Hf5Pd9P7 (hafnium palladium phosphide) (Amm2, no. 38), r²SCAN meta-GGA geometry, axes labelled b, c, a from longest to shortest by PBEsol + Boltzmann transport with a constant mean free path (remark: the same calculation in r2SCAN missed its lab check; so anisotropic that a polycrystal's value can lie far from the mean) -> ordinary weak-field Hall coefficient at 295 K (negative if electron-like) (field along a) -23.0 ×10⁻¹⁰ m³/C, ordinary weak-field Hall coefficient at 295 K (negative if electron-like) (field along b) 7.13 ×10⁻¹⁰ m³/C, ordinary weak-field Hall coefficient at 295 K (negative if electron-like) (field along c) 23.1 ×10⁻¹⁰ m³/C, ordinary weak-field Hall coefficient at 295 K (negative if electron-like) (averaged over directions) 2.40 ×10⁻¹⁰ m³/C
PtHg4 (Im-3m), r2SCAN structure by HSE06 + Boltzmann transport with a constant mean free path (remark: the same calculation in r2SCAN missed its lab check) -> ordinary weak-field Hall coefficient at 295 K (negative if electron-like) 22.2 ×10⁻¹⁰ m³/C
Mg3Hg (P63/mmc), r2SCAN structure by LAK + Boltzmann transport with a constant mean free path (remark: the same calculation in r2SCAN missed its lab check; a component's sign depends on the scattering that is assumed) -> ordinary weak-field Hall coefficient at 295 K (negative if electron-like) (field along a) -6.74 ×10⁻¹⁰ m³/C, ordinary weak-field Hall coefficient at 295 K (negative if electron-like) (field along c) -0.578 ×10⁻¹⁰ m³/C, ordinary weak-field Hall coefficient at 295 K (negative if electron-like) (averaged over directions) -4.69 ×10⁻¹⁰ m³/C
CaPdIn (Pnma), r2SCAN structure, axes b < a < c by LAK + Boltzmann transport with a constant relaxation time (remark: the same calculation in r2SCAN missed its lab check on Hall coefficients for a constant mean free path; a component's sign depends on the scattering that is assumed; so anisotropic that a polycrystal's value can lie far from the mean) -> ordinary weak-field Hall coefficient at 295 K (negative if electron-like) (field along a) 5.02 ×10⁻¹⁰ m³/C, ordinary weak-field Hall coefficient at 295 K (negative if electron-like) (field along b) 1.71 ×10⁻¹⁰ m³/C, ordinary weak-field Hall coefficient at 295 K (negative if electron-like) (field along c) 1.75 ×10⁻¹⁰ m³/C, ordinary weak-field Hall coefficient at 295 K (negative if electron-like) (averaged over directions) 2.83 ×10⁻¹⁰ m³/C
MgCu4In intermetallic (F-43m, no. 216), r2SCAN-relaxed structure by r2SCAN + Boltzmann transport with a constant relaxation time (remark: this method missed its lab check on Hall coefficients for a constant mean free path; the mean Hall coefficient's sign depends on the scattering that is assumed) -> ordinary weak-field Hall coefficient at 295 K (negative if electron-like) -0.302 ×10⁻¹⁰ m³/C
Ni3AuSi6 (R-3m), r2SCAN structure by r2SCAN with spin–orbit coupling + Boltzmann transport with a constant mean free path (remark: the same calculation in r2SCAN missed its lab check; so anisotropic that a polycrystal's value can lie far from the mean) -> ordinary weak-field Hall coefficient at 295 K (negative if electron-like) (field along a) 2.37 ×10⁻¹⁰ m³/C, ordinary weak-field Hall coefficient at 295 K (negative if electron-like) (field along c) 2.30 ×10⁻¹⁰ m³/C, ordinary weak-field Hall coefficient at 295 K (negative if electron-like) (averaged over directions) 2.35 ×10⁻¹⁰ m³/C
MgPd2 intermetallic (Pnma, no. 62), r2SCAN cell and atomic positions, with c > a > b by PBEsol + Boltzmann transport with a constant mean free path (remark: the same calculation in r2SCAN missed its lab check; so anisotropic that a polycrystal's value can lie far from the mean) -> ordinary weak-field Hall coefficient at 295 K (negative if electron-like) (field along a) -5.86 ×10⁻¹⁰ m³/C, ordinary weak-field Hall coefficient at 295 K (negative if electron-like) (field along b) -2.06 ×10⁻¹⁰ m³/C, ordinary weak-field Hall coefficient at 295 K (negative if electron-like) (field along c) -1.89 ×10⁻¹⁰ m³/C, ordinary weak-field Hall coefficient at 295 K (negative if electron-like) (averaged over directions) -3.27 ×10⁻¹⁰ m³/C
Zr5Ni4Al intermetallic (P4/m, no. 83), r2SCAN-relaxed structure by LAK + Boltzmann transport with a constant relaxation time (remark: the same calculation in r2SCAN missed its lab check on Hall coefficients for a constant mean free path) -> ordinary weak-field Hall coefficient at 295 K (negative if electron-like) (field along a) 2.42 ×10⁻¹⁰ m³/C, ordinary weak-field Hall coefficient at 295 K (negative if electron-like) (field along c) 2.99 ×10⁻¹⁰ m³/C, ordinary weak-field Hall coefficient at 295 K (negative if electron-like) (averaged over directions) 2.61 ×10⁻¹⁰ m³/C
CsCl-type LuAu, r2SCAN-relaxed structure by LAK + Boltzmann transport with a constant relaxation time (remark: the same calculation in r2SCAN missed its lab check on Hall coefficients for a constant mean free path) -> ordinary weak-field Hall coefficient at 295 K (negative if electron-like) 0.746 ×10⁻¹⁰ m³/C
Rb5Cd2Tl11 intermetallic (Amm2, no. 38), r²SCAN meta-GGA geometry, axes labelled b, c, a from longest to shortest by PBEsol + Boltzmann transport with a constant relaxation time (remark: the same calculation in r2SCAN missed its lab check on Hall coefficients for a constant mean free path; may not be converged; so anisotropic that a polycrystal's value can lie far from the mean) -> ordinary weak-field Hall coefficient at 295 K (negative if electron-like) (field along a) 1.51 ×10⁻¹⁰ m³/C, ordinary weak-field Hall coefficient at 295 K (negative if electron-like) (field along b) 26.1 ×10⁻¹⁰ m³/C, ordinary weak-field Hall coefficient at 295 K (negative if electron-like) (field along c) 26.6 ×10⁻¹⁰ m³/C, ordinary weak-field Hall coefficient at 295 K (negative if electron-like) (averaged over directions) 18.1 ×10⁻¹⁰ m³/C
hexagonal niobium disilicide, r2SCAN-relaxed structure by r2SCAN with spin–orbit coupling + Boltzmann transport with a constant mean free path (remark: the same calculation in r2SCAN missed its lab check; the mean Hall coefficient's sign depends on the scattering that is assumed) -> ordinary weak-field Hall coefficient at 295 K (negative if electron-like) (field along a) 1.19 ×10⁻¹⁰ m³/C, ordinary weak-field Hall coefficient at 295 K (negative if electron-like) (field along c) 4.57 ×10⁻¹⁰ m³/C, ordinary weak-field Hall coefficient at 295 K (negative if electron-like) (averaged over directions) 2.32 ×10⁻¹⁰ m³/C
YRh3B2 (yttrium rhodium boride) (P6/mmm, no. 191), r2SCAN-relaxed structure by LAK + Boltzmann transport with a constant mean free path (remark: the same calculation in r2SCAN missed its lab check; a component's sign depends on the scattering that is assumed; so anisotropic that a polycrystal's value can lie far from the mean) -> ordinary weak-field Hall coefficient at 295 K (negative if electron-like) (field along a) 1.33 ×10⁻¹⁰ m³/C, ordinary weak-field Hall coefficient at 295 K (negative if electron-like) (field along c) 0.390 ×10⁻¹⁰ m³/C, ordinary weak-field Hall coefficient at 295 K (negative if electron-like) (averaged over directions) 1.02 ×10⁻¹⁰ m³/C